r2SCAN+rVV10 predicts that P63/mcm Hf5Si3(0001) on Fm-3m CaF2(111) has a shortest interatomic distance across the interface of 2.16 Å and an interface dipole potential step ΔV of 1.28 eV.

r2SCAN+rVV10 gives a Nb2AlC(0001)/SrMnO3(111) stack a shortest interatomic distance across the interface of 2.04 Å and an interface dipole potential step ΔV of 0.78 eV.

r2SCAN+rVV10 gives an Os(0001)/t-HfO2(101) stack a shortest interatomic distance across the interface of 2.10 Å and an interface dipole potential step ΔV of 0.73 eV.

r2SCAN+rVV10 gives a FeAl3Si2(100)/TiS2(0001) stack a shortest interatomic distance across the interface of 2.27 Å and an interface dipole potential step ΔV of -1.22 eV.

r2SCAN+rVV10 predicts that a ScAs(100)/NaCl(100) stack has a shortest interatomic distance across the interface of 2.84 Å and an interface dipole potential step ΔV of 1.66 eV.

r2SCAN+rVV10 predicts that a NbAs(101)/IrSb3(110) stack has a shortest interatomic distance across the interface of 2.43 Å.

r2SCAN+rVV10 gives a TaIr3(100)/Hg3S2Cl2(100) stack a shortest interatomic distance across the interface of 2.35 Å and an interface dipole potential step ΔV of 0.11 eV.

r2SCAN+rVV10 gives a Co2Si(001)/GaS(0001) stack a shortest interatomic distance across the interface of 2.26 Å and an interface dipole potential step ΔV of 0.30 eV.